Task: estimate the GGA-PBE result for FePtNi3 (#107).
Answer: DOS within ~0.2 eV of EF 1.314 states/eV per atom, spin polarization around the Fermi energy -67.49 % and max. atomic spin moment ms 2.755 μ_B

Q: What does TPSS give for Ru5Co (#187) (keeping the Ru5Ir lattice)?
A: The DOS within ~0.2 eV of EF is 0.940 states/eV per atom, the spin polarization around the Fermi energy is -5.23 % and the max. atomic spin moment ms is 1.380 μ_B.

Task: estimate the r²SCAN result for Ti3GeO4 (#44).
Answer: DOS within ~0.2 eV of EF 0.455 states/eV per atom

Q: What does DFT-LDA give for Al5Co2MnPtAu (Pm) (on the lattice of Al5Co2MnPtNi)?
A: The DOS within ~0.2 eV of EF is 0.589 states/eV per atom, the spin polarization around the Fermi energy is -4.07 % and the max. atomic spin moment ms is 0.891 μ_B.

Q: What does r²SCAN give for TaMoS4 (#187)?
A: The DOS within ~0.2 eV of EF is 0.377 states/eV per atom.

Task: estimate the AM05 result for BaSrO2 (#166) (keeping the BaHgO2 lattice).
Answer: DOS within ~0.2 eV of EF 0.855 states/eV per atom and Fermi-surface average of vF 1.573 10⁵ m/s

Q: What does GGA-PBEsol give for tungsten(IV) sulfide (#164)?
A: The DOS within ~0.2 eV of EF is 0.362 states/eV per atom and the Fermi-surface average of vF is 4.612 10⁵ m/s.

Q: What does AM05 give for dimagnesium plumbide (#225) (remark: doubtful)?
A: The DOS within ~0.2 eV of EF is 0.122 states/eV per atom.

Task: estimate the rev-vdW-DF2 result for PNbC2 (#186).
Answer: DOS within ~0.2 eV of EF 0.744 states/eV per atom

Q: What does rev-vdW-DF2 give for GeSi3C6 (#160) (external pressure of 0.5 GPa) (remark: doubtful)?
A: The DOS within ~0.2 eV of EF is 0.172 states/eV per atom.

Q: What does DFT-LDA give for Ti4Mo2CN (P-3m1) (at 2 GPa)?
A: The DOS within ~0.2 eV of EF is 0.909 states/eV per atom.

Task: estimate the GGA-PBE result for silver iron oxide (#166) (+3% strain applied along the [1-100] axis).
Answer: DOS within ~0.2 eV of EF 0.769 states/eV per atom, Fermi-surface average of vF 1.221 10⁵ m/s, spin polarization around the Fermi energy -92.20 % and max. atomic spin moment ms 0.937 μ_B